Simulation summary

Compound  System  Functional  Remark  log10 k (k in s⁻¹) at 400 °C  log10 k (k in s⁻¹) at 600 °C  log10 k (k in s⁻¹) at 800 °C  log10 k (k in s⁻¹) at 1000 °C
otherwise clean Si(001)-2×1, with one As atom in the nearest like top site that isn't bonded to the site  reaction H* + H* → H2(g) (recombinative desorption) at neighbouring atoms of two dimers in one row (Si-H and Si-H), 2.36 nm² cell  transition-state theory on r2SCAN+rVV10  this method missed its lab check on barriers; a bare dimer is flat rather than buckled in some state  -2.7  1.1  3.5  5.2